Calculated properties

Calculations on ScGeNbO6 (No. 30) with DFT (r2SCAN) yield an E_form of -2.8 eV per atom.

Calculations on ZnCu2Ge2 (No. 164) with DFT (r2SCAN) yield an E_form of 0.0 eV per atom.

With r2SCAN+rVV10, we obtain for Sn3Zn3P4 (No. 113) an E_form of -0.2 eV per atom.

With r2SCAN+rVV10, we obtain for ReHgO3 (No. 11) an E_form of -1.2 eV per atom.

Calculations on FeAgRbF6 (No. 119) with hybrid DFT (HSE06) yield an E_form of -2.2 eV per atom.

Calculations on RhGaF6 (No. 148) with DFT (r2SCAN) yield an E_form of -2.3 eV per atom.

With r2SCAN+rVV10, we obtain for Hg2CdTe2S (Cmc21) an E_form of -0.3 eV per atom.

Calculations on ScRhCu2 (P3) with DFT (r2SCAN) yield an E_form of -0.5 eV per atom.

Calculations on PdHf2O6 (Pbcn) with DFT (r2SCAN) yield an E_form of -2.6 eV per atom.

Calculations on CrCa3O4 (No. 47) with DFT (r2SCAN) yield an E_form of -2.9 eV per atom.

With r2SCAN+rVV10, we obtain for SnTa4As5 (No. 8) an E_form of -0.5 eV per atom.

With DFT (r2SCAN), we obtain for TaRuBa2O6 (No. 225) an E_form of -2.7 eV per atom.

With r2SCAN+rVV10, we obtain for SnMg2PBr3 (No. 164) an E_form of -1.2 eV per atom.

Calculations on CdTi3C2 MAX phase with DFT (r2SCAN) yield an E_form of -0.8 eV per atom.

With r2SCAN+U, we obtain for SnIn3Fe3CoO12 (No. 36) an E_form of -1.8 eV per atom.

With r2SCAN+rVV10, we obtain for AlInSe2S (No. 9) an E_form of -0.9 eV per atom.

Calculations on Sc2YGe (No. 14) with DFT (r2SCAN) yield an E_form of -0.6 eV per atom.

With DFT (r2SCAN), we obtain for BaSiBi (No. 12) an E_form of -0.6 eV per atom.

Calculations on BeNiCr2O5 (Pbam) with DFT (r2SCAN) yield an E_form of -2.2 eV per atom.

Calculations on CoLaSr2O5 (No. 51) with hybrid DFT (HSE06) yield an E_form of -2.6 eV per atom.

With r2SCAN+rVV10, we obtain for CrAs (P63/mmc) an E_form of -0.4 eV per atom.

Calculations on ZrCa3O5 (No. 143) with DFT (r2SCAN) yield an E_form of -3.3 eV per atom.

With DFT (r2SCAN), we obtain for CaCSbF (No. 6) an E_form of -1.8 eV per atom.

Calculations on AuFeSr2S4 (No. 36) with DFT (r2SCAN) yield an E_form of -1.4 eV per atom.

Calculations on PtBiO4 (No. 1) with r2SCAN+rVV10 yield an E_form of -0.9 eV per atom.

With r2SCAN+rVV10, we obtain for Rh2Se3 (R-3c) an E_form of -0.5 eV per atom.

Calculations on Hg2AgPu5 (No. 10) with DFT (r2SCAN) yield an E_form of -0.2 eV per atom.

Calculations on Zn3RhSb3 (No. 6) with r2SCAN+rVV10 yield an E_form of -0.2 eV per atom.

With DFT (r2SCAN), we obtain for RuW2C (No. 194) an E_form of 0.0 eV per atom.

With r2SCANh, we obtain for NaGaTe2 (Pna21) an E_form of -0.7 eV per atom.

With r2SCAN+rVV10, we obtain for ZnRuSc2 (No. 123) an E_form of -0.6 eV per atom.

Calculations on ScHgIn (P63/mmc) with DFT (r2SCAN) yield an E_form of -0.4 eV per atom.